InF₃(11-23) slab (R-3c, no. 167) by r²SCAN -> E_surf 0.7 J/m²